Calculated properties

Task: estimate the r²SCAN result for Ca7Ti8TcO24 [Pm, monoclinic].
Answer: bulk modulus K 170 GPa

Q: What does PBEsol give for La47MgNi15N [Cm]?
A: The density is 6.94 g/cc, the signed distance to the hull of all other phases (positive above) is 31 meV atom⁻¹ and the N(EF) is 1.14 per eV per atom.

Q: What does r2SCAN+rVV10 give for ordered Zn2Ga0.5Al2.5Se6 [P1, triclinic]?
A: The density is 4.35 g/cc, the signed distance to the hull of all other phases (positive above) is 45 meV atom⁻¹ and the E_coh is 3.64 eV atom⁻¹.

Q: What does HSE06 give for La2CuCoO6 [P21/c, monoclinic]?
A: The theoretical direct band gap is 1.63 eV and the bandgap calculated with spin–orbit coupling (SOC) is 1.55 eV.

Q: What does r²SCAN give for Ta5C3N3 [Cmcm, orthorhombic]?
A: The density is 12.72 g/cc, the signed distance to the hull of all other phases (positive above) is 125 meV atom⁻¹, the E_coh is 7.83 eV atom⁻¹ and the N(EF) is 0.25 per eV per atom.

Q: What does r2SCAN+rVV10 give for the (001) face of Ba2PdHO2 [Immm, orthorhombic]?
A: The WF is 1.31 eV.

Q: What does r2SCAN+rVV10 give for LiTlBa2Mg4Mo2O8(PO4)4 [R3]?
A: The magnetic moment is 0.00 μ_B/atom.

Q: What does r²SCAN give for antiperovskite Li3OCl?
A: The ΔEf is -1.99 eV atom⁻¹.

Task: estimate the r²SCAN result for TaReIr2 [Pmm2].
Answer: spin polarization P of the electric current (P < 0 for minority spin) 0.00 %, smallest principal value of the plasma frequency tensor 4.32 eV, largest principal value of the plasma frequency tensor 6.09 eV, resistivity × mean free path (ρλ) 9.8 10⁻¹⁶ Ω m², ρ × λ (best axis) 8.1 10⁻¹⁶ Ω m² and worst-axis ρλ product 14.5 10⁻¹⁶ Ω m²

Task: estimate the r2SCAN+rVV10 result for LiSr4B3N6 [Im-3m, cubic].
Answer: area-averaged γ of the equilibrium crystal shape (ECS) 1.11 J m-2, relative area of the most exposed facet family in the Wulff construction 97 %, flatness of the crystal's equilibrium form 1, elongation of the Wulff polyhedron 1, sphericity of the Wulff shape 0.95 and formation energy at a particle size of 5 nm -1.197 eV atom⁻¹

Task: estimate the r2SCAN+rVV10 result for Ba2Sb [I4/mmm] (remark: the magnetic order is undecided).
Answer: magnetic moment 0.00 μ_B/atom

Task: estimate the r²SCAN result for the (021) face of CaAg3F6 [Cmmm, orthorhombic].
Answer: surface energy γ 0.29 J m-2